Crystal & Symmetry & Theory & Result \\
\hline
MgAl$_4$ & #87 & GGA-PBEsol & resistivity at 300 K 4 μΩ cm \\
YHAt$_2$ & #194 & HSE06+D3 & calculated smallest direct gap 3.582 eV \\